Calculated properties

formula, symmetry, method, calculated smallest direct gap [eV]
CaTiPb2O6, F-43m, r2SCAN, 2.398